{"compound": "indium(III) phosphide", "space_group": "P6_3mc, #186", "system": "(10-10) cleavage, wurtzite, cleaved across the 2.41 Å interlayer spacing, mixed In/P termination on both faces", "method": "DFT (r2SCAN)", "rigid decohesion energy at an opening of 0.15 Å [J/m^2]": 0.063, "rigid decohesion energy at an opening of 0.3 Å [J/m^2]": 0.212, "rigid decohesion energy at an opening of 0.45 Å [J/m^2]": 0.404, "rigid decohesion energy at an opening of 0.6 Å [J/m^2]": 0.610, "rigid decohesion energy at an opening of 0.8 Å [J/m^2]": 0.878, "rigid decohesion energy at an opening of 1.05 Å [J/m^2]": 1.175}
{"compound": "Ir", "space_group": "Fm-3m", "system": "cleavage through a sheet of Ru on Ir sites in the (111) plane, 3.91 Ru per nm² or 1 per 4 primitive cells of the plane, neutral cell, cut between atomic planes 2.22 Å apart", "method": "DFT (r2SCAN)", "remark": "may be of another magnetic state", "rigid decohesion energy at an opening of 0.25 Å [J/m^2]": 0.583, "rigid decohesion energy at an opening of 0.45 Å [J/m^2]": 1.421, "rigid decohesion energy at an opening of 0.65 Å [J/m^2]": 2.264, "rigid decohesion energy at an opening of 0.9 Å [J/m^2]": 3.156, "rigid decohesion energy at an opening of 1.4 Å [J/m^2]": 4.309, "rigid decohesion energy at an opening of 2.2 Å [J/m^2]": 5.033}
{"compound": "zirconium trialuminide", "space_group": "I4/mmm, #139", "system": "(101) cleavage, D0_23, cut across a 0.49 Å interplanar spacing, symmetric Al termination", "method": "DFT (r2SCAN)", "rigid decohesion energy at an opening of 1.05 Å [J/m^2]": 2.079, "rigid decohesion energy at an opening of 1.4 Å [J/m^2]": 2.713, "rigid decohesion energy at an opening of 1.9 Å [J/m^2]": 3.283, "rigid decohesion energy at an opening of 2.6 Å [J/m^2]": 3.647, "rigid decohesion energy at an opening of 3.6 Å [J/m^2]": 3.831, "unrelaxed cleavage energy at full separation [J/m^2]": 3.932}
{"compound": "molybdenum", "space_group": "Im-3m, #229", "system": "cleavage fracture on a (100) plane decorated with Rh_Mo substitutional defects, 1 Rh per 4 primitive in-plane unit cells (planar density 2.52 × 10¹⁴ cm⁻²), electrically neutral cell, fracture plane between layers initially 1.58 Å apart", "method": "DFT (r2SCAN)", "remark": "r2SCAN probably overstates the clean faces' magnetism", "unrelaxed cleavage energy at full separation [J/m^2]": 6.798}
{"compound": "WSi2", "space_group": "I4/mmm", "system": "cleavage on the (111) plane, C11b structure, cut between atomic planes 0.37 Å apart, with Si outermost on both sides", "method": "DFT (r2SCAN)", "rigid decohesion energy at an opening of 0.15 Å [J/m^2]": 0.179, "rigid decohesion energy at an opening of 0.3 Å [J/m^2]": 0.610, "rigid decohesion energy at an opening of 0.45 Å [J/m^2]": 1.173, "rigid decohesion energy at an opening of 0.6 Å [J/m^2]": 1.786, "rigid decohesion energy at an opening of 0.8 Å [J/m^2]": 2.593, "rigid decohesion energy at an opening of 1.05 Å [J/m^2]": 3.491}
{"compound": "hafnium monocarbide", "space_group": "Fm-3m, #225", "system": "(110) cleavage, both surfaces Hf–C terminated, initial interplanar distance 1.64 Å at the cleavage plane", "method": "DFT (r2SCAN)", "rigid decohesion energy at an opening of 1.4 Å [J/m^2]": 5.585, "rigid decohesion energy at an opening of 1.9 Å [J/m^2]": 6.837, "rigid decohesion energy at an opening of 2.6 Å [J/m^2]": 7.750, "rigid decohesion energy at an opening of 3.6 Å [J/m^2]": 8.230, "unrelaxed cleavage energy at full separation [J/m^2]": 8.416}
{"compound": "Ru", "space_group": "P63/mmc", "system": "cleavage through a sheet of Sn on Ru sites in the (0001) plane, 3.95 Sn per nm² or 1 per 4 primitive cells of the plane, neutral cell, cut between atomic planes 2.13 Å apart", "method": "DFT (r2SCAN)", "remark": "r2SCAN probably overstates the clean faces' magnetism", "rigid decohesion energy at an opening of 0.25 Å [J/m^2]": 0.406, "rigid decohesion energy at an opening of 0.45 Å [J/m^2]": 1.020, "rigid decohesion energy at an opening of 0.49 Å [J/m^2]": 1.151, "rigid decohesion energy at an opening of 0.65 Å [J/m^2]": 1.665, "rigid decohesion energy at an opening of 0.9 Å [J/m^2]": 2.404, "rigid decohesion energy at an opening of 1.4 Å [J/m^2]": 3.485}
{"compound": "CoSi2", "space_group": "Fm-3m", "system": "cleavage through a sheet of Si on Co sites in the (111) plane, fluorite-type structure, 2.05 Si per nm² or 1 per 4 primitive cells of the plane, neutral cell, cut between atomic planes 1.53 Å apart, with Si outermost on both sides", "method": "DFT (r2SCAN)", "rigid decohesion energy at an opening of 0.25 Å [J/m^2]": 0.391, "rigid decohesion energy at an opening of 0.45 Å [J/m^2]": 0.963, "rigid decohesion energy at an opening of 0.65 Å [J/m^2]": 1.538, "rigid decohesion energy at an opening of 0.9 Å [J/m^2]": 2.133, "rigid decohesion energy at an opening of 1.4 Å [J/m^2]": 2.776, "rigid decohesion energy at an opening of 2.2 Å [J/m^2]": 3.063}